Within DFT-HSE06, nickel at the silicon position (NiSi) in amorphous silicon-nitrogen-oxygen (40 at.% Si, 40 at.% N and 20 at.% O) (remark: this method missed its lab check in oxides; a learned potential made the glass; only 3 of 6 sites gave a value) is found to have a standard deviation over sites of the vertical level above valence band (charge +1 to 0) of 0.56 eV.